Calculated properties

## Ba2Au17 in R-3m
r²SCAN results
mean Bader basin volume V_Bader of Ba: 24.1 Å3
mean Bader basin volume V_Bader of Au: 20.0 Å3